Simulation summary

Within r²SCAN+rVV10, fluorinated TiO₂(110) (rutile, rearranged, with terminal F and μ-F) + 0.9 adsorbed HF per nm² (1.15 nm² surface cell) (remark: from a provisional projection; sensitive to the slab's thickness) is found to have a mean ICOHP before surface modification of the Ti–F and Ti–O backbonds that stay unbroken (surface Ti that binds 1 of the added F atoms) of -4.86 eV and an avg. ICOHP of intact Ti–F/Ti–O back bonds, after modification, surface Ti with 1 added F of -3.80 eV.